DFT results

[DFT (LDA)] InGa₃P₄ (#160), under uniaxial strain of +1.2% in the [1-100] direction: directionally averaged hole effective mass (harmonic mean) = 0.203 m_e, E(ε) − E(0) = 1.202 meV per atom, σ (uniaxial, tension positive) = 1.516 GPa
[PBEsol+D3(BJ)] In₉Ga₃Se₆TeS₅ (#157), (0001) biaxial strain, ε = -2%: directionally averaged hole effective mass (harmonic mean) = 0.262 m_e
[PBEsol+D3(BJ)] Sn₃GeS₈, two-dimensional structure: directionally averaged hole effective mass (harmonic mean) = 0.404 m_e
[PBE+D3(BJ)] indium metaphosphate (#9), (001) biaxial strain, ε = -0.8% (remark: doubtful): directionally averaged hole effective mass (harmonic mean) = 3.163 m_e
[DFT-PBE] marcasite-type RuAs2 (Pnnm), +0.75% uniaxial strain along [010]: directionally averaged hole effective mass (harmonic mean) = 0.283 m_e, E(ε) − E(0) = 0.994 meV per atom, σ (uniaxial, tension positive) = 2.428 GPa
[DFT (LDA)] PbSi4C5 (R3m), -1.2% biaxial strain in the (0001) plane (remark: doubtful: the gap is so narrow that the bands may be inverted): directionally averaged hole effective mass (harmonic mean) = 0.621 m_e
[r²SCAN+rVV10] KInClBr (#38): directionally averaged hole effective mass (harmonic mean) = 0.405 m_e
[mBJ] ScPb₂NbO₆ (#25), (010) biaxial strain, ε = -1%: directionally averaged hole effective mass (harmonic mean) = 0.612 m_e